DFT results

Pb3Sn3Se2Te4 (C2/m, No. 12), (010) in-plane biaxial strain of -1.5% / SevenNet-0 (machine-learned potential) (remark: without LO-TO splitting) / top zone-centre optical mode: 124 cm⁻¹
GaSeF (R3m, No. 160), pressure: 6 GPa / r2SCAN+D3(BJ) (remark: without LO-TO splitting) / top zone-centre optical mode: 636 cm⁻¹
MgCaO2 (Pmmn, No. 59) / r2SCAN (remark: without LO-TO splitting) / top zone-centre optical mode: 551 cm⁻¹
K2Te (Cmcm) / PET-OMat-S (machine-learned potential) (remark: without LO-TO splitting) / top zone-centre optical mode: 137 cm⁻¹
BaLa2HfO6 (R3, No. 146) / MACE-MPA-0 (machine-learned potential) (remark: without LO-TO splitting) / top zone-centre optical mode: 565 cm⁻¹
FrBa2F5 (I4/mmm, No. 139) / PET-MAD-S 1.6 (machine-learned potential) (remark: without LO-TO splitting) / top zone-centre optical mode: 300 cm⁻¹
Ba2CaCl6 (P-62m) / r2SCAN+D3(BJ) (remark: without LO-TO splitting) / top zone-centre optical mode: 242 cm⁻¹
BaPdInGa (R3m, No. 160) / r2SCAN (remark: without LO-TO splitting) / top zone-centre optical mode: 168 cm⁻¹
Ca6AgAuGa4 (I4/mmm, No. 139) / r2SCAN (remark: without LO-TO splitting) / top zone-centre optical mode: 213 cm⁻¹
L11 PtAg / r2SCAN (remark: without LO-TO splitting) / top zone-centre optical mode: 183 cm⁻¹
SnSc4Te7 (P-3m1) / rVV10 (remark: without LO-TO splitting) / top zone-centre optical mode: 232 cm⁻¹
NaBaAgSnSe4 (I-4, No. 82) / PBEsol (remark: without LO-TO splitting) / top zone-centre optical mode: 229 cm⁻¹
Nb4PdAg (Cmmm, No. 65), keeping the Zr4PdAg lattice / HSE06 (remark: without LO-TO splitting) / top zone-centre optical mode: 144 cm⁻¹
ZnAu3 (Pm-3m) / PBEsol (remark: without LO-TO splitting) / top zone-centre optical mode: 153 cm⁻¹
ordered Ba0.5Ca0.5As (P-6m2, No. 187), uniaxial ε_[1-100] = +2%, ε⊥ = 0 / HSE06 (remark: without LO-TO splitting) / top zone-centre optical mode: 227 cm⁻¹
BeAl2SiN4 (I-42m) / PET-OMat-S (machine-learned potential) (remark: without LO-TO splitting) / top zone-centre optical mode: 790 cm⁻¹
β1-Cu3Al (Fm-3m, No. 225), -1.5% axial strain in the [111] direction / BLYP (remark: without LO-TO splitting) / top zone-centre optical mode: 287 cm⁻¹
ScBrI2 (Cm, No. 8) / r2SCAN+D3(BJ) (remark: without LO-TO splitting) / top zone-centre optical mode: 338 cm⁻¹
CsTlO2 (R-3m), -2.25% biaxial strain in the (0001) plane, other dimensions held / r2SCAN (remark: without LO-TO splitting) / top zone-centre optical mode: 437 cm⁻¹
Mg2Cd2HgTe5 (R3m, No. 160), pressure: 4.5 GPa / PET-MAD-S 1.6 (machine-learned potential) (remark: without LO-TO splitting) / top zone-centre optical mode: 314 cm⁻¹
TiPtZnIn (F-43m, No. 216) / HSE06 (remark: without LO-TO splitting) / top zone-centre optical mode: 190 cm⁻¹
NaRhSe2 (R-3m) / LDA (remark: without LO-TO splitting) / top zone-centre optical mode: 247 cm⁻¹
CsK2Br3 (Immm) / PBEsol (remark: without LO-TO splitting) / top zone-centre optical mode: 118 cm⁻¹
Hf4SnPN2 (P-6m2, No. 187) / MACE-MPA-0 (machine-learned potential) (remark: without LO-TO splitting) / top zone-centre optical mode: 319 cm⁻¹